First-principles data

Within PBEsol, GaCl2 (Pnna) (+3% biaxial strain in the (001) plane, other dimensions held) is found to have an energy relative to the unstrained structure of 3.109 meV atom⁻¹, an avg. in-plane stress (+ = tension) of 0.502 GPa and a direction-averaged hole mass mh (harmonic mean) of 2.030 m0.

Pb3S2Se (I4/mmm) (+1.5% [001] uniaxial strain, lateral dimensions fixed) was studied in PET-OMAD-S (machine-learned potential), where its energy relative to the unstrained structure equals 2.289 meV atom⁻¹ and its tension-positive uniaxial stress equals 1.775 GPa.

pyrite-type zinc diselenide (uniaxial strain ε = -2% along [110]) was studied in PET-OMat-S (machine-learned potential), where its energy relative to the unstrained structure equals 1.863 meV atom⁻¹ and its tension-positive uniaxial stress equals -1.423 GPa.

SiGe (Imm2) (ε_biax = -0.75% in the (100) plane) was studied in PBEsol, where its energy relative to the unstrained structure equals 1.502 meV atom⁻¹ and its avg. in-plane stress (+ = tension) equals -1.431 GPa.

Sr2SnS4 (strontium tin sulfide) (Ama2) (uniaxial strain ε = -1% along [100]) was studied in PBEsol, where its energy relative to the unstrained structure equals 0.357 meV atom⁻¹ and its tension-positive uniaxial stress equals -0.400 GPa.

K2CdSe2O6 (R-3m) (ε_biax = +0.5% in the (0001) plane) was studied in PBE, where its energy relative to the unstrained structure equals 0.207 meV atom⁻¹ and its avg. in-plane stress (+ = tension) equals 0.569 GPa.

Within rev-vdW-DF2, Ge2BiSbTe5 (R3m) (+1.5% shear strain between [11-20] and [0001]) is found to have an energy relative to the unstrained structure of 0.293 meV atom⁻¹ and a shear stress of 0.206 GPa.

Within PBE, Ruddlesden-Popper Ba2ZrO4 (uniaxial strain ε = -1.5% along [110]) is found to have an energy relative to the unstrained structure of 1.932 meV atom⁻¹ and a tension-positive uniaxial stress of -2.320 GPa.